gaseous RuH(PF3)3, name: hydridotris(trifluorophosphine)ruthenium by binary-encounter-Bethe (BEB) theory on Hartree-Fock orbitals with an ωB97M-V threshold (remark: not checked against measurements; Hartree-Fock's electronic state may differ from DFT's) => peak total electron-impact ionization cross section 19.5 Å², electron energy at the peak of the ionization cross section 108 eV
gaseous GaCl2(OSiMe3), name: dichloro(trimethylsiloxo)gallium by binary-encounter-Bethe (BEB) theory on Hartree-Fock orbitals with an ωB97M-V threshold (remark: not checked against measurements) => peak total electron-impact ionization cross section 21.1 Å², electron energy at the peak of the ionization cross section 76 eV
gaseous SiOF, name: fluorooxosilicon by binary-encounter-Bethe (BEB) theory on Hartree-Fock orbitals with an ωB97M-V threshold => peak total electron-impact ionization cross section 4.91 Å²
gaseous TaI4, name: tantalum tetraiodide by binary-encounter-Bethe (BEB) theory on Hartree-Fock orbitals with an ωB97M-V threshold (remark: not checked against measurements; its ionization threshold is unsure; Hartree-Fock's electronic state may differ from DFT's) => peak total electron-impact ionization cross section 24.3 Å², electron energy at the peak of the ionization cross section 56 eV